Calculated properties

tetragonal molybdenum disilicide by DFT-PBEsol => transverse sound velocity vt of the polycrystalline aggregate 5.471 km s⁻¹, Debye temperature from elastic constants 756.5 K; vs experiment: Debye temperature = 684 K
Ge1 Ni1 Pt1 Si1 (No. 31) by LAK => calculated band-gap energy 0.00 eV
ordered Ba0.5Ca0.5CdO2 (No. 123), at the lattice parameters of SrCaCd2O4 by DFT-PBEsol => calculated band-gap energy 0.00 eV
Al3 B3 N4 P2 (No. 38) by PBE+D3(BJ) (remark: doubtful: the average over energy may be far from the value at the Fermi level itself, and can even change the other way) => DOS near EF (about ±0.4 eV) 0.104 states/eV per atom
Ag1 Li2 Sn1 (No. 225) by DFT-PBEsol => E_f -0.31 eV atom⁻¹
Hf1 Se4 V1 (No. 7) by SCAN => DOS near EF (about ±0.4 eV) 0.256 states/eV per atom, spin polarisation near the Fermi level 65.83 %, maximum site-projected spin moment 1.631 μ_B
B2 C1 S1 (No. 160), ε_biax = +1.2% in the (11-20) plane by DFT-PBEsol => cell volume per atom 9.1 A^3/atom
As2 Ge2 Te5 (No. 164), (0001)-plane biaxial strain: -3%, cell clamped out of plane by rev-vdW-DF2 => E_strain 20.07 meV per atom, direction-averaged in-plane stress σip (positive for tension) -4.002 GPa
beta-tin nitride by DFT (LDA) => calculated min. direct gap 0.187 eV; vs experiment: Sn3N4 (γ, spinel, Fd-3m): band gap = 1.6 eV (direct, approximate)
HgClI (P-4m2) by PBE+D3(BJ) => cell volume per atom 33.9 A^3/atom
Cd2SSe (Cc) by DFT-PBEsol => calculated band-gap energy 0.75 eV
Co1 Cu5 Sn2 (No. 25) by BLYP => cell volume per atom 15.3 A^3/atom